Calculated properties

[r²SCAN] wurtzite AlN (P63mc), Sc on Al's site next to a vacancy of N, in its lowest form at each charge (remark: not checked against measurements): algebraically smallest eigenvalue of Pij, the elastic dipole tensor, in the +1 charge state with EF at the valence-band edge (positive if the crystal expands) = 3.1 eV, intermediate principal value of the elastic dipole tensor (positive = expansive) for charge state +1, Fermi level at the VBM = 5.9 eV, highest elastic dipole principal value for the defect with charge +1, Fermi level at the top of the valence band (expansion positive) = 8.8 eV
[r²SCAN] 3C-SiC (F-43m), Mn on Si's site, net spin 3 μB at charge 0 and 4 μB at charge -1 (remark: such barriers missed their lab check, and real ones can be far lower): classical electron-capture energy barrier from the crossing of the configuration-coordinate curves, initial charge 0 = 0.01 eV, ΔEb for e⁻ capture (Marcus), initial charge state 0 = 0.01 eV, non-radiative hole-capture barrier by Marcus theory, starting from charge state -1 = 1.08 eV
[harmonic transition-state theory on optB88-vdW//rev-vdW-DF2] reaction H2* → 2 H* on Ru(0001) precovered with 0.6 cymene per nm², 1.59 nm² cell, cymene: p-cymene (remark: the same calculation in rev-vdW-DF2 missed its lab check on clean surfaces' barriers; any barrier to entering the layer is left out): base-10 logarithm of the reaction probability per incident gas molecule at 300 °C, if not blocked by the layer = 0.0
[transition-state theory on r²SCAN+rVV10] amorphous InGaZnO4, one Kr atom, at one cell's bottleneck, in a ring of 3 Ga, 2 In, 1 Zn and 6 O atoms, centred 0.95 Å from the nearest atom of the undisturbed glass, closest contact Kr to Zn 2.45 Å (remark: not checked against measurements; a learned potential made the glass; bonds of the glass change; one of the path's saddles is unconfirmed, so the barrier may be too low; a lower path may be missing; uncertain by an order of magnitude or more; a real film may be far more permeable): log10 permeability coefficient (mol m⁻¹ s⁻¹ Pa⁻¹) for that cell at 25 °C, dilute gas = -86.4, log10 permeability coefficient (mol m⁻¹ s⁻¹ Pa⁻¹) for that cell at 200 °C, dilute gas = -59.7, log10 permeability coefficient (mol m⁻¹ s⁻¹ Pa⁻¹) for that cell at 400 °C, dilute gas = -46.2
[r²SCAN] RuTi (Pm-3m), Nb on Ru's site: net Bader charge of niobium = -0.30 e, atomic magnetic moment of niobium = 0 μ_B, defect relaxation volume = 4.5 Å^3, closest Nb-Ti contact = 2.66 Å, closest Nb-Ru contact = 3.11 Å
[HISS] Pt on Si's site with added H near the interface of Si3N4 on Si(001), 3.9 Å into the Si from interface 1 (remark: one site in one model; not checked against measurements): passivation energy relative to H₂ molecules (negative if exothermic) with the Fermi level at Si midgap = 0.17 eV
[LDA] bilayer of H-WSTe (S-W-Te from the bottom) in AbA CaC stacking, sites lettered from the bottom, anions in capitals (remark: not checked against measurements; rough, as the gap is nearly or fully closed): stacking energy relative to AbA BcB = 22.33 meV per unit cell, d_int (distance between the layers' facing atomic planes) = 3.209 Å, electrostatic potential step Δφ across the slab (vacuum above minus below) = 2565.6 mV, interlayer shear mode frequency in the rigid-layer approximation = 13.5 cm^-1, interlayer breathing mode frequency in the rigid-layer approximation = 25.5 cm^-1
[HSE06] monoclinic HfO2 (P21/c), S on O's site next to interstitial H, in its lowest form at each charge (remark: not checked against measurements): relaxation volume of the defect with charge -1, electron chemical potential at the VBM = 6.3 Å^3, defect relaxation volume in charge state -1 at EF = E_CBM = 6.2 Å^3, ∂E^f/∂ε_biax, (001) plane, tensile ε > 0, q = -1, EF = VBM = -313 meV/%, rate of change of formation energy with axial tensile strain, stress applied along [100] only, charge -1, electron chemical potential at the valence band maximum = -92 meV/%